## InGaZnO4 (amorphous), H atom (neighbours Zn at 1.71 Å (which has 3 O), Zn at 1.76 Å (3 O); nearest O at 2.82 and 2.90 Å) at an O vacancy holding one H (charge 0; as H on metal; the missing O was bonded to 1 Ga and 2 Zn; nearest metals Ga at 1.9 Å, Zn at 1.9 Å, Zn at 2.2 Å, Zn at 3.4 Å and Ga at 3.8 Å)
HSE06 on r2SCAN geometries results
remark: not checked against measurements; a learned potential made the glass; it may ionize in a larger cell; this form is never the stable one in HSE06
Fermi contact term of the ¹H hyperfine interaction: 89 MHz
principal hyperfine parameter Aii of ¹H (smallest in magnitude): 83.0 MHz
intermediate-magnitude principal value of the ¹H hyperfine tensor: 84.0 MHz
principal value of A(¹H) with the largest magnitude: 100 MHz